Calculated properties

Formula, Case, Theory, Remark, Photon energy at which the O K-edge absorption cross section first reaches 0.25 Mb [eV], "E_centroid (O K-edge XAS, 528–548 eV) [eV]", "X-ray absorption peak energy Ep (O K edge, 1st of 2 peaks) [eV]", O K-edge XAS peak position (peak 2 of 2) [eV]
amorphous InGaZnO4, "O atom (neighbours Ga at 1.83 Å (which has 4 O), In at 2.11 Å (6 O), In at 2.18 Å (6 O), In at 2.27 Å (6 O)), defect-free, quenched sample 5, 1 eV broadening, energy scale calibrated to ZnO's measured peak", r²SCAN with half a core hole, such values missed their lab check; a learned potential made the glass, 532.42, 539.06, 533.9, 538.9